Compound	Symmetry	System	observed	Functional	Remark	Result
NaYAgIn	-	(110) film, about 8 Å thick, with Zn for the outermost In	-	LDA	-	density of states within about 0.2 eV of the Fermi level 0.857 states/eV per atom
Pb6S5Se	C2/m	(100) surface, 6.3 Å film	-	PBEsol	-	mean distance to the nearest neighbour 2.857 Å; distance between the film's outermost nuclei 4.013 Å; shortest distance between two atoms 2.837 Å
ordered Sn0.75Si0.25C	P-43m	-	-	PBEsol	-	bulk modulus 154 GPa
(100) CoPtGeSi surface	Pmn21	7.0 Å thick	-	PET-OMat-S (machine-learned potential)	-	surface energy 1.5 J/m2
(110) CsCl-type cobalt monoaluminide surface	-	6.0 Å thick	-	r2SCAN	doubtful: it includes the strain energy of another functional's geometry	surface energy 2.5 J/m2
Cu	Fm-3m	Au substituting for Cu, 1 in 27	-	PBE	doubtful: it includes the strain energy of another functional's geometry	substitution energy -0.1 eV
ordered Ta0.5Nb0.5C	P3m1	neutral Ta vacancy (V(Ta)), 36 atoms per supercell	-	PBE	-	density of states within about 0.4 eV of the Fermi level 0.431 states/eV per atom
α-cristobalite silicon(IV) oxide	P41212	-	SiO2 (α-quartz, P3121): band gap = 8.9 eV	WC	-	calculated band gap 6.0 eV
CrFeSb2 (chromium iron antimonide)	P-3m1	-	-	PET-OMat-S (machine-learned potential)	-	shear modulus (Hill average) 57.80 GPa; Young's modulus (Hill average) 140.1 GPa; elastic constant C11 132.3 GPa; elastic constant C12 60.22 GPa; elastic constant C13 42.10 GPa; elastic constant C33 178.6 GPa
ZrNCl	R-3m	neutral Cl interstitial, 24-atom cell, from the pure elements	-	PET-OMat-S+D3(BJ) (machine-learned potential)	-	defect formation energy 2.4 eV
In2PSb	R3m	(11-20) surface, 4.4 Å film	-	LDA	-	surface energy 0.5 J/m2
GeSiO4	Cmmm	(010) surface, 15.3 Å film	-	HSE06@PBE	-	calculated band gap 4.2 eV